First-principles data

La4Al (I4/m) by DFT (r2SCAN) => interband ε2 (0.5 eV) 89, interband ε2 (0.75 eV) 72, interband ε2 (1 eV) 59, interband ε2 (1.25 eV) 49, interband ε2 (1.5 eV) 40, interband ε2 (2 eV) 25